Simulation summary

the aqueous cleavage of the Si-O bond of SiF-O at a corner of the cage Si4O6, whose other corners bear H (a cluster model of SiO2) by water (helped by H3PO4), 3 further explicit waters, etchant at 1 mol/L, associative path by ωB97M-V/C-PCM//B3LYP-D4 (remark: this method missed its lab check) → ΔG of the product complex vs. separated reactants (25 °C) -60.3 kJ/mol
gas-phase ligand exchange Ru(CH3)Cp(CO)2 + AlCl3 → Ru(CH3)Cl(CO)2 + AlCpCl2 by transition-state theory with Eckart tunneling on ωB97M-V//ωB97X-D3(BJ) (remark: not checked against measurements; in ωB97M-V at 300 °C it's limited by the products' separation, so only an upper bound; a lower saddle may exist) → log₁₀ reaction probability per collision (100 °C, high-pressure limit) -22.2, log₁₀ reaction probability per collision (200 °C, high-pressure limit) -17.0, log₁₀ reaction probability per collision (300 °C, high-pressure limit) -13.7, log₁₀ reaction probability per collision (400 °C, high-pressure limit) -11.3
reaction Al(CH3CH(CH2)CH3)(acac)* → Al(CH3CH(CH2)CH3)* + acac* on Al/Cu-terminated η2-CuAl(001) (axes b < c < a), acac: acetylacetonate by optB88-vdW//rev-vdW-DF2 (remark: the same calculation in rev-vdW-DF2 missed its lab check) → intrinsic activation energy of the surface step, from the adsorbed reactant 1.77 eV
gaseous La(SMe)3, name: tris(methanethiolato)lanthanum by binary-encounter-Bethe (BEB) theory on G0W0 levels//ωB97X-D3(BJ) (remark: not checked against measurements) → electron-impact ionisation rate coefficient for Maxwellian electrons at kT = 2 eV 1.8e-15 m³/s, electron-impact ionisation rate coefficient for Maxwellian electrons at kT = 3 eV 1.1e-14 m³/s, electron-impact ionisation rate coefficient for Maxwellian electrons at kT = 5 eV 5.8e-14 m³/s, electron-impact ionisation rate coefficient for Maxwellian electrons at kT = 10 eV 2.5e-13 m³/s
initially bare rutile GeO2(110), after replacing 0.9 O per nm² by S, 1.07 nm² cell by r2SCAN+rVV10 (remark: sensitive to the slab's thickness) → number of broken back bonds per cell 0
a regular Si-Si bond with added H near the interface of SiO2 on Si0.5Ge0.5(001) strained to Si, 1.6 Å into the Si0.5Ge0.5 from interface 1 by TASK (remark: one site in one model; shallow levels aren't counted; its depth differs with its charge) → equilibrium charge state with EF = E_VBM of Si0.5Ge0.5 1 e, stable charge q at the Si0.5Ge0.5 conduction-band edge Fermi level position -1 e
amorphous In-Zn oxide (In:Zn = 5:1), Zn atom (bonded to 5 O at 1.98 to 2.49 Å), defect-free, quenched sample 7 by r2SCAN with semicore states (remark: such values missed their lab check; a learned potential made the glass) → C_Q(⁶⁷Zn) -17.4 MHz
hydroxylated HfO2 (monoclinic) (-111), 2.3 terminal + 2.3 bridging OH/nm^2, reaction O-Zr(NMe2)3* + H2O → O-Zr(NMe2)2(OH)* + HNMe2 (co-reactant's ligand exchange; following O-H* + Zr(NMe2)4 → O-Zr(NMe2)3* + HNMe2; the grafted Zr is bonded to two O of the surface), 1.31 nm² cell by RPBE//r2SCAN+rVV10 (remark: not checked against measurements) → E_ads of the unreacted molecule (negative = bound) -0.61 eV, energy change on going from the separated reactants to the separated products -0.91 eV, ΔE_rxn from the separated reactants to the adsorbed products, prior to desorption -0.52 eV, energy of desorption of the gaseous product -0.39 eV